First-principles data

CuLaCsTe<sub>3</sub> (space group No. 12) was studied in r2SCAN+rVV10, where its D<sub>calc</sub> equals 5.68 g/cc, its formation energy ΔE<sub>cp</sub> relative to the most competing phases equals 59 meV/atom and its cohesive energy E<sub>c</sub> equals 3.93 eV atom⁻¹.
In the lab, AsI3 (R-3) shows a density of 4.73 g/cm³ (hexagonal, 298 K). AsI<sub>3</sub> (space group No. 148) was studied in rev-vdW-DF2, where its D<sub>calc</sub> equals 5.13 g/cc.
Ni<sub>3</sub>V<sub>2</sub> (space group No. 71) was studied in r²SCAN, where its D<sub>calc</sub> equals 8.15 g/cc, its formation energy ΔE<sub>cp</sub> relative to the most competing phases equals 26 meV/atom, its cohesive energy E<sub>c</sub> equals 4.85 eV atom⁻¹ and its electronic density of states at the Fermi level N(E<sub>F</sub>) equals 0.83 per eV per atom.
AlAgTe<sub>2</sub> (space group No. 115) was studied in r²SCAN, where its D<sub>calc</sub> equals 5.27 g/cc, its formation energy ΔE<sub>cp</sub> relative to the most competing phases equals 30 meV/atom and its cohesive energy E<sub>c</sub> equals 3.16 eV atom⁻¹.
ordered K<sub>0.5</sub>Na<sub>2.5</sub>Bi (space group No. 160) was studied in r2SCAN+rVV10, where its D<sub>calc</sub> equals 4.07 g/cc, its formation energy ΔE<sub>cp</sub> relative to the most competing phases equals 34 meV/atom and its cohesive energy E<sub>c</sub> equals 1.94 eV atom⁻¹.
Within r2SCAN+rVV10, HfI<sub>3</sub> (space group No. 193) is found to have a D<sub>calc</sub> of 6.26 g/cc, a formation energy ΔE<sub>cp</sub> relative to the most competing phases of -38 meV/atom, a cohesive energy E<sub>c</sub> of 3.76 eV atom⁻¹ and an electronic density of states at the Fermi level N(E<sub>F</sub>) of 0.33 per eV per atom.
Within r²SCAN, TaOCl<sub>2</sub> (space group No. 191) is found to have a D<sub>calc</sub> of 3.69 g/cc, a formation energy ΔE<sub>cp</sub> relative to the most competing phases of 66 meV/atom and a cohesive energy E<sub>c</sub> of 5.40 eV atom⁻¹.
Ni<sub>2</sub>BiAcO<sub>6</sub> (space group No. 146) was studied in r2SCAN+U, where its D<sub>calc</sub> equals 8.56 g/cc and its formation energy ΔE<sub>cp</sub> relative to the most competing phases equals 48 meV/atom.
When BaLiF3 (cubic, Pm-3m) is measured, the density is 5.237 g/cm³ (293 K, X-ray density). BaLiF<sub>3</sub> (space group No. 194) was studied in r²SCAN, where its D<sub>calc</sub> equals 5.29 g/cc and its cohesive energy E<sub>c</sub> equals 5.04 eV atom⁻¹.
GaFeRu<sub>2</sub> (space group No. 123) was studied in r²SCAN, where its D<sub>calc</sub> equals 10.27 g/cc, its formation energy ΔE<sub>cp</sub> relative to the most competing phases equals 50 meV/atom, its cohesive energy E<sub>c</sub> equals 5.20 eV atom⁻¹ and its electronic density of states at the Fermi level N(E<sub>F</sub>) equals 0.80 per eV per atom.
Zn<sub>7</sub>U<sub>4</sub>Ge<sub>6</sub> (space group No. 229) was studied in GGA-PBE, where its D<sub>calc</sub> equals 9.69 g/cc, its cohesive energy E<sub>c</sub> equals 3.36 eV atom⁻¹ and its electronic density of states at the Fermi level N(E<sub>F</sub>) equals 0.91 per eV per atom.
Within GGA-PBE, Ir<sub>4</sub>W<sub>4</sub>B (space group No. 12) is found to have a D<sub>calc</sub> of 19.50 g/cc, a formation energy ΔE<sub>cp</sub> relative to the most competing phases of 109 meV/atom, a cohesive energy E<sub>c</sub> of 7.91 eV atom⁻¹ and an electronic density of states at the Fermi level N(E<sub>F</sub>) of 0.39 per eV per atom.
Within r2SCAN+rVV10, BiAgRb<sub>2</sub>Cl<sub>6</sub> (space group No. 225) is found to have a D<sub>calc</sub> of 3.85 g/cc, a formation energy ΔE<sub>cp</sub> relative to the most competing phases of 29 meV/atom and a cohesive energy E<sub>c</sub> of 3.10 eV atom⁻¹.
Within GGA-PBE, SnAgLu (space group No. 189) is found to have a D<sub>calc</sub> of 9.67 g/cc, a cohesive energy E<sub>c</sub> of 3.78 eV atom⁻¹ and an electronic density of states at the Fermi level N(E<sub>F</sub>) of 0.15 per eV per atom.
Within r²SCAN, RbPoF<sub>5</sub> (space group No. 107) is found to have a D<sub>calc</sub> of 2.86 g/cc, a formation energy ΔE<sub>cp</sub> relative to the most competing phases of 145 meV/atom and a cohesive energy E<sub>c</sub> of 3.52 eV atom⁻¹.
Nb<sub>5</sub>B<sub>2</sub>P (space group No. 140) was studied in r²SCAN, where its D<sub>calc</sub> equals 7.74 g/cc, its cohesive energy E<sub>c</sub> equals 6.84 eV atom⁻¹ and its electronic density of states at the Fermi level N(E<sub>F</sub>) equals 0.214 per eV per atom.